tetragonal GaY8Ge5 (I-4) was studied in DFT (r2SCAN), where its imaginary part of the interband dielectric function at 0.5 eV equals 9.6, its imaginary part of the interband dielectric function at 0.75 eV equals 25, its imaginary part of the interband dielectric function at 1 eV equals 28, its imaginary part of the interband dielectric function at 1.25 eV equals 25, its imaginary part of the interband dielectric function at 1.5 eV equals 23 and its imaginary part of the interband dielectric function at 2 eV equals 15.

orthorhombic Hf2SeS2 (Immm) was studied in DFT (r2SCAN), where its imaginary part of the interband dielectric function at 3 eV equals 7.3 and its imaginary part of the interband dielectric function at 5 eV equals 6.7.

Within DFT (r2SCAN), monoclinic MoNb3Ti (Cm) is found to have an imaginary part of the interband dielectric function at 3 eV of 18 and an imaginary part of the interband dielectric function at 5 eV of 16.

hexagonal Pt6SrB2 (P6/mmm) was studied in DFT (r2SCAN), where its imaginary part of the interband dielectric function at 0.5 eV equals 34, its imaginary part of the interband dielectric function at 0.75 eV equals 36, its imaginary part of the interband dielectric function at 1 eV equals 37, its imaginary part of the interband dielectric function at 1.25 eV equals 31, its imaginary part of the interband dielectric function at 1.5 eV equals 17 and its imaginary part of the interband dielectric function at 2 eV equals 15.

Within DFT (r2SCAN), trigonal Li3CmBi2 (P-3m1) is found to have an imaginary part of the interband dielectric function at 0.5 eV of 0.60, an imaginary part of the interband dielectric function at 0.75 eV of 0.67, an imaginary part of the interband dielectric function at 1 eV of 5.1, an imaginary part of the interband dielectric function at 1.25 eV of 11, an imaginary part of the interband dielectric function at 1.5 eV of 12 and an imaginary part of the interband dielectric function at 2 eV of 14.

La2PdZn (P21/m) was studied in DFT (r2SCAN), where its imaginary part of the interband dielectric function at 0.5 eV equals 79, its imaginary part of the interband dielectric function at 0.75 eV equals 56, its imaginary part of the interband dielectric function at 1 eV equals 43, its imaginary part of the interband dielectric function at 1.25 eV equals 32, its imaginary part of the interband dielectric function at 1.5 eV equals 23 and its imaginary part of the interband dielectric function at 2 eV equals 12.

tetragonal Ga2Rh3Fe (P4/mmm) was studied in DFT (r2SCAN), where its imaginary part of the interband dielectric function at 3 eV equals 18 and its imaginary part of the interband dielectric function at 5 eV equals 5.8.

BaNiP (Cmce) was studied in DFT (r2SCAN), where its imaginary part of the interband dielectric function at 0.5 eV equals 14, its imaginary part of the interband dielectric function at 0.75 eV equals 18, its imaginary part of the interband dielectric function at 1 eV equals 28, its imaginary part of the interband dielectric function at 1.25 eV equals 28, its imaginary part of the interband dielectric function at 1.5 eV equals 20 and its imaginary part of the interband dielectric function at 2 eV equals 9.4.

YNi2Al10 (Cmcm) was studied in DFT (r2SCAN), where its imaginary part of the interband dielectric function at 3 eV equals 20 and its imaginary part of the interband dielectric function at 5 eV equals 6.5.

hexagonal Mg5Y (P6/mmm) was studied in DFT (r2SCAN), where its imaginary part of the interband dielectric function at 3 eV equals 8.1 and its imaginary part of the interband dielectric function at 5 eV equals 1.9.

orthorhombic Pd3TiMg2 (Cmmm) was studied in DFT (r2SCAN), where its imaginary part of the interband dielectric function at 3 eV equals 11 and its imaginary part of the interband dielectric function at 5 eV equals 7.0.

Within DFT (r2SCAN), Sc6C2PS3 (C2/m) is found to have an imaginary part of the interband dielectric function at 3 eV of 8.9 and an imaginary part of the interband dielectric function at 5 eV of 8.3.

trigonal Co3La2 (P-3m1) was studied in r2SCAN+rVV10, where its imaginary part of the interband dielectric function at 0.5 eV equals 32, its imaginary part of the interband dielectric function at 0.75 eV equals 40, its imaginary part of the interband dielectric function at 1 eV equals 22, its imaginary part of the interband dielectric function at 1.25 eV equals 25, its imaginary part of the interband dielectric function at 1.5 eV equals 28 and its imaginary part of the interband dielectric function at 2 eV equals 24.

hexagonal ZnPdNd (P-62m) was studied in DFT (r2SCAN), where its imaginary part of the interband dielectric function at 0.5 eV equals 99, its imaginary part of the interband dielectric function at 0.75 eV equals 57, its imaginary part of the interband dielectric function at 1 eV equals 39, its imaginary part of the interband dielectric function at 1.25 eV equals 22, its imaginary part of the interband dielectric function at 1.5 eV equals 18 and its imaginary part of the interband dielectric function at 2 eV equals 15.

Within DFT (r2SCAN), rhombohedral ZnAu2IrSc4 (R-3m) is found to have an imaginary part of the interband dielectric function at 0.5 eV of 62, an imaginary part of the interband dielectric function at 0.75 eV of 37, an imaginary part of the interband dielectric function at 1 eV of 25, an imaginary part of the interband dielectric function at 1.25 eV of 18, an imaginary part of the interband dielectric function at 1.5 eV of 14 and an imaginary part of the interband dielectric function at 2 eV of 11.

tetragonal InBaLi (I4/mmm) was studied in DFT (r2SCAN), where its imaginary part of the interband dielectric function at 3 eV equals 6.5 and its imaginary part of the interband dielectric function at 5 eV equals 3.6.